{"formula": "Zr2Mo3Si4", "sg": "P2_1/c", "case": "neutral Mo-on-Zr antisite defect, 36 atoms per supercell, pure elements as reference", "xc": "DFT-HSE06", "remark": "doubtful: it includes the strain energy of another functional's geometry", "defect formation energy [eV]": 2.64}